DFT results

| crystal | case | method | remark | log10(equilibrium coverage) of the molecularly adsorbed species at 250 °C, as a fraction of sites and with reactions neglected |
|---|---|---|---|---|
| amorphous HfO2 with 6.7 OH/nm² | trimethylindium adsorbed on a full inhibitor layer of (dimethylamino)trimethylsilane (bound by SiMe3(NMe2) + H* → SiC3H9* + C2H7N; 2.5 per nm²), 1.19 nm² supercell, gas pressure 10 Pa | transition-state theory on ωB97M-V//r2SCAN+rVV10 | not checked against measurements; one patch of a glass that a learned potential made; with estimated vibrations | -8.3 |